DFT results

1. orthorhombic La<sub>2</sub>NiNpS<sub>5</sub> (lanthanum nickel neptunium sulfide) (Cmc2<sub>1</sub>): r²SCAN magnetic moment 0.00 μB/atom